Computed values

amorphous 32.5La2O3·30.5TiO2·21.2ZrO2·15.9HfO2 by r²SCAN+rVV10 (remark: a learned potential made the glass) => density (d) 6.078 g/cm3, E-modulus 104 GPa, average cation CN 6.51, mean bond length 2.294 Å, ΔE_form -3.68 eV atom⁻¹